Simulation summary

Q: What does LAK give for the barium oxide BaO2 (Pnma)?
A: The energy relative to the I4/mmm structure is 24.26 meV/atom.